DFT-r2SCAN run on WMnFeAl in F-43m finished: density of states within about 0.2 eV of the Fermi level = 0.142 states/eV per atom, shear modulus (Hill average) = 164.9 GPa, Young's modulus (Hill average) = 409.7 GPa, elastic constant C11 = 477.8 GPa, elastic constant C12 = 158.6 GPa, elastic constant C44 = 168.5 GPa
DFT-r2SCAN run on ScTiNi (001) surface in Pnma, 7.3 Å thick film finished: density of states within about 0.2 eV of the Fermi level = 1.066 states/eV per atom
DFT (LDA) run on Fe3As (111) surface in Pm-3m, 4.1 Å thick film finished: density of states within about 0.2 eV of the Fermi level = 0.879 states/eV per atom, largest spin moment on one atom = 1.976 μB, magnetocrystalline anisotropy (positive for an easy axis) = 0.129 meV/atom, magnetocrystalline anisotropy per area of the film (positive for an easy axis) = 0.785 mJ/m², orbital moment of the most magnetic element = 0.045 μB
r²SCAN+D3(BJ)-ATM run on VPt (101) surface in P4/mmm, 19.8 Å thick film finished: density of states within about 0.2 eV of the Fermi level = 0.805 states/eV per atom
DFT-HSE06 run on Hf2AlN MAX phase (10-10) surface in P63/mmc, 13.7 Å thick film finished: density of states within about 0.2 eV of the Fermi level = 0.450 states/eV per atom
DFT-HSE06 run on FeNi6 (10-11) surface in R-3, 8.2 Å thick film finished: density of states within about 0.2 eV of the Fermi level = 0.214 states/eV per atom, spin polarisation near the Fermi level = -13.72 %, largest spin moment on one atom = 3.433 μB
DFT-HSE06 run on Ag3In in I4/mmm, (100) surface, 4.2 Å film (remark: doubtful) finished: density of states within about 0.2 eV of the Fermi level = 0.252 states/eV per atom
HISS run on IrNi4, (100) film, about 8 Å thick ({310} on the underlying cubic axes) finished: density of states within about 0.2 eV of the Fermi level = 0.194 states/eV per atom, spin polarisation near the Fermi level = -6.63 %, largest spin moment on one atom = 1.115 μB
HSE12s+SOC run on In2Sn7 in P-31m finished: density of states within about 0.2 eV of the Fermi level = 0.418 states/eV per atom
optB86b-vdW run on MgYPt2, slab model of the (110) surface, about 7 Å thick, with aluminum in place of the outermost magnesium finished: density of states within about 0.2 eV of the Fermi level = 0.349 states/eV per atom
DFT-PBEsol run on NbNiCuAl in F-43m, (110) surface, 8.5 Å film finished: density of states within about 0.2 eV of the Fermi level = 0.567 states/eV per atom
v2-sregTM run on HfZr2Ga2 in P4/mbm, (100) surface, 7.2 Å film finished: density of states within about 0.2 eV of the Fermi level = 1.400 states/eV per atom
DFT-HSE06 run on CeTiGe (100) surface in P4/nmm, 4.0 Å thick film finished: density of states within about 0.2 eV of the Fermi level = 0.365 states/eV per atom, spin polarisation near the Fermi level = -15.52 %, largest spin moment on one atom = 0.977 μB
MS0 run on RhAl3 in P63/mmc, (11-20) surface, 6.4 Å film finished: density of states within about 0.2 eV of the Fermi level = 0.334 states/eV per atom
DFT-r2SCAN run on LaNiCuSi2 in P4/nmm finished: density of states within about 0.2 eV of the Fermi level = 0.366 states/eV per atom
DFT-HSE06 run on BaPtGa (100) surface in P4/nmm, 11.6 Å thick film finished: density of states within about 0.2 eV of the Fermi level = 0.559 states/eV per atom
DFT-r2SCAN run on AuGeP2 in I-42d finished: density of states within about 0.2 eV of the Fermi level = 0.480 states/eV per atom
DFT-HSE06 run on Fe2Al (100) surface in I4/mmm, 5.7 Å thick film finished: density of states within about 0.2 eV of the Fermi level = 0.291 states/eV per atom, spin polarisation near the Fermi level = -8.25 %, largest spin moment on one atom = 3.038 μB
DFT-PBEsol run on Hf5Mn4Ru (110) surface in P4/mmm, 4.4 Å thick film finished: density of states within about 0.2 eV of the Fermi level = 1.132 states/eV per atom, spin polarisation near the Fermi level = -34.34 %, largest spin moment on one atom = 2.203 μB
DFT-r2SCAN run on Ta2Sn in I4/mmm finished: density of states within about 0.2 eV of the Fermi level = 0.393 states/eV per atom, mean Fermi velocity = 5.366 10⁵ m/s
LDA (VWN) run on ScAu3 in Pmmn finished: density of states within about 0.2 eV of the Fermi level = 0.412 states/eV per atom
DFT-r2SCAN run on CrFeCo2 in I-4m2, (100) surface, 5.2 Å film (remark: doubtful) finished: density of states within about 0.2 eV of the Fermi level = 1.140 states/eV per atom, spin polarisation near the Fermi level = -17.70 %, largest spin moment on one atom = 3.054 μB
DFT-HSE06 run on Sr2CuSi (11-20) surface in R3m, 10.4 Å thick film finished: density of states within about 0.2 eV of the Fermi level = 0.464 states/eV per atom
v2-sregTM run on BaPd2Al (100) surface in Pmmn, 8.6 Å thick film finished: density of states within about 0.2 eV of the Fermi level = 0.484 states/eV per atom